First-principles data

With r²SCAN+SOC, we obtain for AgCo$_{2}$Mg$_{6}$ (space group P$\bar{3}$m1, #164) a net magnetic moment μ of 0.34 μB/atom.
Calculations on CrSrO$_{2}$ (space group P4/mmm, #123) with PBEsol+SOC yield a net magnetic moment μ of 0.00 μB/atom.
With GGA-PBEsol, we obtain for Au$_{5}$Cr$_{3}$ (space group Cmmm, #65) (at a pressure of 2 GPa) (remark: not the ground state) a net magnetic moment μ of 1.49 μB/atom.
With GGA-PBEsol, we obtain for RhCoMnHf (space group F$\bar{4}$3m, #216) (+1% [001] uniaxial strain, lateral dimensions fixed) a net magnetic moment μ of 1.23 μB/atom.
With GGA-PBEsol, we obtain for Ni$_{2}$PtFe$_{2}$Mn (space group C2/m, #12) a net magnetic moment μ of 1.63 μB/atom.
Calculations on CoGeO3 (space group Cmcm) (on the lattice of MnGeO3) with HSE yield a net magnetic moment μ of 0.60 μB/atom.
With HSE, we obtain for beta-USi$_{2}$ (space group P6/mmm, #191) ((10$\bar{1}$0)-plane biaxial strain: +3%) a net magnetic moment μ of 0.68 μB/atom.
Calculations on MgRuO4 (space group I41/a) with GGA-PBEsol yield a net magnetic moment μ of 0.18 μB/atom.
With rev-vdW-DF2+SOC, we obtain for CrAs$_{2}$Se$_{6}$ (space group R3, #146) ((0001)-plane biaxial strain: +2.4%) a net magnetic moment μ of 0.22 μB/atom.
With r²SCAN, we obtain for AlIrO$_{4}$ (space group Pmmm, #47) (Pmmm ordering, 0% unlike pairs) a net magnetic moment μ of 0.07 μB/atom.
With PBEsol+SOC, we obtain for URe2 (space group Fd-3m) (remark: doubtful) a net magnetic moment μ of 0.03 μB/atom.
Calculations on Ni$_{2}$CoV$_{2}$Si$_{4}$ (space group P3m1, #156) with PBEsol+SOC yield a net magnetic moment μ of 0.15 μB/atom.
Calculations on Pt$_{2}$MnZr (space group Pmmm, #47) ((001)-plane biaxial strain: +1%) with GGA-PBEsol (remark: not the ground state) yield a net magnetic moment μ of 0.00 μB/atom.
With r²SCAN, we obtain for Sm$_{3}$LaN$_{4}$ (space group Pm$\bar{3}$m, #221) (uniaxially strained by -1.2% along [110]) a net magnetic moment μ of 1.88 μB/atom.
Calculations on CoCrGe (space group P$\bar{6}$2m, #189) with GGA-PBEsol yield a net magnetic moment μ of 0.79 μB/atom.
With r²SCAN, we obtain for MoV$_{2}$CrO$_{6}$ (space group R3, #146) (remark: doubtful) a net magnetic moment μ of 0.14 μB/atom.
With r²SCAN, we obtain for cubic GaMn$_{3}$ (space group Fm$\bar{3}$m, #225) ((111)-plane biaxial strain: +1%) a net magnetic moment μ of 0.95 μB/atom. When GaMn3 (cubic D0_3, Fm-3m) is measured, the saturation moment per atom is 0.133 μB (film, 300 K, on V-buffered MgO, possible atomic disorder).
With optB88-vdW, we obtain for paramontroseite VO$_{2}$ (space group Pnma, #62) a net magnetic moment μ of 0.33 μB/atom.
With r²SCAN+rVV10, we obtain for Al$_{4}$Pt$_{2}$Mn (space group R$\bar{3}$m, #166) a net magnetic moment μ of 0.52 μB/atom.
With MS-PBEl, we obtain for TiMnLaSi$_{2}$ (space group I$\bar{4}$m2, #119) (fixed LaMnTiGe$_{2}$ cell) (remark: doubtful) a net magnetic moment μ of 0.37 μB/atom.
Calculations on Pb$_{2}$ZnRh$_{4}$Fe (space group P4/mmm, #123) with DFT-LDA yield a net magnetic moment μ of 0.48 μB/atom.
With r²SCAN, we obtain for Cr2CdC (space group Cm) (spins up-up-down) (remark: doubtful) a net magnetic moment μ of 0.15 μB/atom.
With GGA-PBEsol, we obtain for In$_{2}$CrZr$_{3}$C$_{2}$ (space group P3m1, #156) a net magnetic moment μ of 0.19 μB/atom.
With mBEEF, we obtain for Fe$_{2}$NbBa$_{3}$S$_{9}$ (space group P$\bar{3}$m1, #164) a net magnetic moment μ of 0.58 μB/atom.
With DFT-LDA, we obtain for YFeB (space group P4/nmm) (+3% biaxial strain in the (001) plane) a net magnetic moment μ of 0.00 μB/atom.
Calculations on C6H18Cr2N12 (space group R-3) (-1.6% uniaxial strain along [1-100]) with r²SCAN0 yield a net magnetic moment μ of 0.16 μB/atom.
Calculations on Cr$_{2}$Mg$_{2}$O$_{7}$ (space group C2/m, #12) (uud state) with GGA-PBEsol yield a net magnetic moment μ of 0.06 μB/atom.
With WC, we obtain for GaCu$_{2}$Mn (space group P4/mmm, #123) (remark: not the ground state) a net magnetic moment μ of 0.71 μB/atom.
With r²SCAN, we obtain for PtCo$_{4}$Nb (space group F$\bar{4}$3m, #216) a net magnetic moment μ of 1.10 μB/atom.
Calculations on Mn$_{7}$Ir (space group Fm$\bar{3}$m, #225) (uniaxially strained by -1% along [001]) with r²SCAN yield a net magnetic moment μ of 3.47 μB/atom.
Calculations on PuSi2 (space group P6/mmm) with r²SCAN (remark: not the ground state; doubtful: the cell isn't fully relaxed) yield a net magnetic moment μ of 1.77 μB/atom.
With GGA-PBEsol, we obtain for CrRh4CuAl2 (space group P4/mmm) a net magnetic moment μ of 0.28 μB/atom.